First-principles data

We ran r2SCAN+U, with Eu³⁺ and U = 5 eV on EuAsO₄ (space group I4₁/a, No. 88) (U: 5, valence: 3) and found that its r2SCAN+U energy of the highest occupied 4f state is -3.7 eV and its r2SCAN+U energy of the lowest unoccupied 4f state is 2.0 eV.
When Na2CeI6 (space group R-3) is calculated with HSE06, the theoretical E_g (direct) is 2.05 eV.
We ran r2SCAN+U on NaMn₄O₅ (space group Cm, No. 8) and found that its net spin moment is 0.00 μB per atom.
We ran r²SCAN on Li₃CuO₂ (space group Ibam, No. 72) and found that its r2SCAN-calculated ε_inf is 4.08.
We ran r²SCAN on CaUF6 (space group Pmma) (remark: the magnetic order is undecided) and found that its net spin moment is 0.25 μB per atom.
When chalcopyrite LiAlTe₂ is calculated with r2SCAN+rVV10, the cell volume per atom is 29.7 Å³ per atom.
When LuNi₂B₂ (space group I4/mmm, No. 139) (spin-unpolarized) is calculated with r²SCAN, the bulk modulus K is 198 GPa.
When KLiF2 (space group I41/amd) is calculated with HSE06, the formation energy per atom is -2.79 eV atom⁻¹.
We ran r²SCAN on NbFeB (space group P-62m, No. 189) and found that its largest site-resolved magnetic moment is 1.82 μ_B, its magnetization is 0.13 T, its magnitude of the spin polarisation of the Fermi-level density of states is 28 % and its energy by which FM order is favored over the best competing order is -128.1 meV per magnetic atom.
When ZnMnCrO₄ (space group C2/c, No. 15) is calculated with r2SCAN+U, the net spin moment is 0.00 μB per atom.
We ran HSEsol on NaLiS (space group P4/nmm, No. 129) and found that its net spin moment is 0.00 μB per atom.
When LuHfIr (space group P4/nmm) is calculated with PBE, the cell volume per atom is 22.7 Å³ per atom.